Calculated properties

Formula  Symmetry  System  Method  Remark  Result
β-MoB  Cmcm  -  RPBE  not checked against measurements  Sharvin conductance per unit area through the (111) plane 1.04 ×10¹⁵ S/m²; mean ballistic G/A, averaged over all planes 1.03 ×10¹⁵ S/m²
MgCu4Sn  F-43m  r2SCAN structure  LAK  -  Sharvin conductance per unit area through the (001) plane 0.318 ×10¹⁵ S/m²; Sharvin conductance per unit area through the (110) plane 0.332 ×10¹⁵ S/m²; Sharvin conductance per unit area through the (111) plane 0.317 ×10¹⁵ S/m²
LuNiSn4  Cmmm  r2SCAN structure, axes a < c < b  LAK  -  Sharvin conductance per unit area through the (001) plane 0.408 ×10¹⁵ S/m²; Sharvin conductance per unit area through the (100) plane 0.473 ×10¹⁵ S/m²; Sharvin conductance per unit area through the (010) plane 0.192 ×10¹⁵ S/m²; Sharvin conductance per unit area through the (110) plane 0.470 ×10¹⁵ S/m²; Sharvin conductance per unit area through the (101) plane 0.427 ×10¹⁵ S/m²; Sharvin conductance per unit area through the (011) plane 0.405 ×10¹⁵ S/m²
PbSr2Ge2  Cmmm  r2SCAN structure, axes a < c < b  r2SCAN  -  Sharvin conductance per unit area through the (111) plane 0.344 ×10¹⁵ S/m²